First-principles data

α-quartz SiO2 in P3221, P on Si's site next to interstitial H, charge 0, atom: O with 1 Si at 1.61 Å and 1 P at 1.67 Å, 1.7 Å from the defect | PBEsol ΔSCF on r2SCAN geometries (remark: such values missed their lab check) | O 1s binding energy shift with respect to the pristine bulk -0.51 eV
reaction OsOCl3(g) + e⁻ → OsCl3(g) + O⁻(g) | PBE0-D3(BJ)//ωB97X-D3(BJ) (remark: not checked against measurements) | thermochemical onset at 0 K 3.68 eV
amorphous InGaZnO4, O atom (bonded to 1 In, 1 Ga and 1 Zn; 3.27 Å from the defect) at an O vacancy (charge 0; the missing O was bonded to 2 In, 1 Ga and 1 Zn; nearest metals In at 1.8 Å, Zn at 1.9 Å, Ga at 2.2 Å, In at 2.7 Å and Zn at 3.2 Å) | r2SCAN (remark: such values missed their lab check; a learned potential made the glass) | C_Q (e²qQ/h) of ¹⁷O 4.21 MHz | quadrupolar asymmetry 0.62
W (110), bare, reaction HfCl4 → HfCl3* + Cl* at a full inhibitor layer of acetic acid (bound by AcOH → C2H3O2* + ½ H2; 7.4 per nm²), less one molecule per cell,, 1.48 nm² surface unit cell, gas-phase pressure of 10 Pa | transition-state theory on optB88-vdW//r2SCAN+rVV10 (remark: not checked against measurements; the inhibitors move aside, over an unknown barrier; with estimated vibrations) | log10 of the rate constant from the adsorbed state in s⁻¹ at 250 °C -11.7
the reaction CNH2* → NH2* + C* on Si-terminated tetragonal MoSi2(112) | harmonic transition-state theory on RPBE//rev-vdW-DF2 (remark: the surface itself rearranges) | log10 of the reverse reaction rate per site in s⁻¹ at unit coverages and 300 °C -0.9
an isolated pair of neutral Zn and Sn atoms, lowest electronic state found, relative to the separate atoms | scalar-relativistic MP2 (remark: not checked against measurements) | two-body interaction energy at 0.8 Å separation 430.4 eV | two-body interaction energy at 0.9 Å separation 271.7 eV | two-body interaction energy at 1 Å separation 169.1 eV | two-body interaction energy at 1.1 Å separation 105.0 eV | two-body interaction energy at 1.2 Å separation 66.06 eV | two-body interaction energy at 1.3 Å separation 42.03 eV
gas-phase reaction PH2(hmds) → PH + SiMe3(NHSiMe3), hmds: bis(trimethylsilyl)amido | transition-state theory on CCSD(T)//PBE0-D3(BJ) (remark: not checked against measurements; the products need a change of spin) | decadic logarithm of k∞ in s⁻¹ at a temperature of 200 °C -11.6 | decadic logarithm of k∞ in s⁻¹ at a temperature of 300 °C -7.2 | decadic logarithm of k∞ in s⁻¹ at a temperature of 400 °C -4.2
O₂Si≡Si• centre near the SiO2/Si(001) interface, model 2, 0.9 Å into the amorphous SiO2 from interface 1, total charge 0, reaction: Si-H → H in one of that atom's back bonds | HSE06 + transition-state theory with a kT/h prefactor (remark: one path at one site in one model; the bonds that change differ from those named; this method missed its lab check) | log10 of the ZPE-corrected forward rate constant in s⁻¹ at 125 °C -18.3 | log10 of the ZPE-corrected forward rate constant in s⁻¹ at 400 °C -5.3 | log10(k_rev/s⁻¹) with zero-point energy correction at 125 °C -3.1 | log10(k_rev/s⁻¹) with zero-point energy correction at 400 °C 3.7
gaseous N,N'-diisopropyl-N'',N''-dimethylguanidine (Hguan), C atom (bonded to 3 H and C; C-C 1.53 Å; one of 2 alike), molecule in isolation | PBEsol ΔSCF on r2SCAN+rVV10 geometries | C 1s BE (vs. E_vac, one-point calibration to experiment) 290.37 eV | shift in C 1s core ionisation energy relative to carbon attached to 4 H in CH4 gas -0.47 eV
hydroxylated (-111) surface of monoclinic ZrO2, with 4.5 bridging OH groups per nm², reaction O-H* + HfCl4 → O-HfCl3* + HCl at a full inhibitor layer of (dimethylamino)trimethylsilane (bound by SiMe3(NMe2) + H* → SiC3H9* + C2H7N; 3.0 per nm²), less one molecule per cell,, 1.33 nm² supercell | r2SCAN+rVV10 | Bader atomic charge of the H atom taking part in the reaction, at the transition state 0.44 e | Bader atomic charge of the Hf atom taking part in the reaction, at the transition state 2.58 e | Bader atomic charge of the Cl atom taking part in the reaction, at the transition state -0.52 e
a-In–Ga–Zn–O with cation ratio In:Ga:Zn = 5:1:6, Zn atom (bonded to 4 O; 3.97 Å from the defect) at an O vacancy holding one H (charge -1; as H on metal; the missing O was bonded to 2 In and 2 Zn; nearest metals Zn at 1.8 Å, In at 2.0 Å, Zn at 2.3 Å, In at 2.7 Å and In at 3.7 Å) | r2SCAN (remark: not checked against measurements; a learned potential made the glass; it may ionize in a larger cell; metals trap two of the electrons, and in HSE06 such forms are almost never as stable as charge +1; without the cell's charged background, about 0.2 eV higher per unit of positive charge; with the core hole its sign may differ) | Zn 1s BE shift (initial state only) vs. mean Zn BE of the defect-free film -0.02 eV | initial-state zinc 1s core-electron binding energy minus that of the same atom without the defect -0.23 eV
Cl/O/Mo(110) (7.2 Cl nm⁻² adsorbed after ½ ML O in threefold hollows with 2×1 order), 1.12 nm² surface cell | r2SCAN+rVV10 (remark: a rebuilt layer, which a real surface needn't reach; from a provisional projection) | ⟨ICOHP⟩ of Cl–Mo bonds, added Cl bound to 3 Mo -1.92 eV | ICOBI_avg (Cl–Mo) for added Cl with 3 Cl–Mo bonds 0.29
AlSb in F-43m, no. 216, vacancy on Al's site, q = -3, defect density 1×10²⁰ cm⁻³, without phonon-carrier scattering | PBEsol (partly with r2SCAN force constants) + T-matrix and Boltzmann transport (remark: the same calculation in r2SCAN missed its lab check on dopants that give free carriers; the defect's scattering is probably a little low; the change in the bonds probably reaches beyond the atoms calculated; from a small supercell, whose images affect the defect strongly; a lower structure may have been missed; this charge state may not be the stable one) | decrease in the lattice contribution to the thermal conductivity at 300 K 64 % | Δ(1/κ) at 300 K 43 m K/kW
S adatom on clean TiN(100), surface coverage 0.86 /nm² | rev-vdW-DF2 (remark: a bond of the surface opens) | shortest bond from adsorbate S to surface Ti 2.15 Å
Al:ZrO2 in the antipolar Pbca phase, 6.25 cation% Al, with compensating V_O on 1.56% of O sites, epitaxially strained to the (001) plane of the polar phase at -3% biaxial strain, in its own lowest-energy orientation, single Zr30Al2O63 SQS | HSE06 on r2SCAN+rVV10 geometries (remark: not checked against measurements) | top of the occupied states relative to that of the polar orthorhombic Pca2_1 film, anion-aligned -0.12 eV | E_CBM − E_CBM(polar Pca21 film), aligned at the anions -0.13 eV
a-In–Ga–Zn–O with cation ratio In:Ga:Zn = 1:2:1, In atom (neighbours O at 2.11, 2.11, 2.13 and 2.17 Å; H at 1.88 Å; nearest metal Ga at 3.06 Å; 1.88 Å from the defect) at an O vacancy holding one H (charge +1; as H on metal; the missing O was bonded to 2 In and 1 Ga; nearest metals In at 2.0 Å, In at 2.1 Å, Ga at 3.0 Å, In at 3.3 Å and Zn at 3.3 Å) | HSE06 ΔSCF on r2SCAN geometries (remark: not checked against measurements; a learned potential made the glass; without the cell's charged background, about 0.2 eV higher per unit of positive charge) | In 3d core-level shift (CLS) from the mean In binding energy in the pristine film 0.12 eV